DFT results

## 10-cation-layer rutile (P42/mnm) TiO2(001) slab in vacuum, 2×2 cell, with 3 × (O added as a peroxide) on each face per 84 Å² cell
r²SCAN+rVV10 results
remark: not checked against measurements
change from the bulk in the spacing between cation layers 1 and 2 (counted from the surface, mean of both faces): -28.7 %
change from the bulk in the spacing between cation layers 2 and 3 (counted from the surface, mean of both faces): 25.1 %
change from the bulk in the spacing between cation layers 3 and 4 (counted from the surface, mean of both faces): -19.2 %
change from the bulk in the spacing between cation layers 4 and 5 (counted from the surface, mean of both faces): 18.6 %
change from the bulk in the spacing between cation layers 5 and 6 (counted from the surface, mean of both faces): -17.0 %

## a free-standing (011) film of 8 cation layers cut from antipolar orthorhombic (Pbca) Hf0.5Zr0.5O2, indexed on a 10.0 × 5.2 × 5.1 Å cell, Hf and Zr in alternate planes, with 6 H2O taken up on each face per 73 Å² cell
r²SCAN+rVV10 results
remark: not checked against measurements; some molecules are loosely bound and turn easily; sensitive to the arrangement of H
change from the bulk in the spacing between cation layers 1 and 2 (counted from the face with the higher vacuum level): -3.8 %
change from the bulk in the spacing between cation layers 2 and 3 (counted from the face with the higher vacuum level): 1.4 %
change from the bulk in the spacing between cation layers 3 and 4 (counted from the face with the higher vacuum level): -0.6 %
change from the bulk in the spacing between cation layers 4 and 5 (counted from the face with the higher vacuum level): 0.6 %
change from the bulk in the spacing between cation layers 5 and 6 (counted from the face with the higher vacuum level): -0.7 %
change from the bulk in the spacing between cation layers 6 and 7 (counted from the face with the higher vacuum level): 1.7 %

## slab model of the antipolar orthorhombic Pbca ZrO2 (011) surface (free-standing, 3 cation layers), indexed on a 10.1 × 5.3 × 5.1 Å cell, bare
r²SCAN+rVV10 results
remark: this method missed its lab check; the film left that phase as it relaxed, and what it became depends on the search
change from the bulk in the spacing between cation layers 1 and 2 (counted from the surface, mean of both faces): -13.5 %